Compound, Symmetry, Functional, Formation enthalpy [eV/atom]
GaPtW4S8, F-43m, PBEsol, -0.55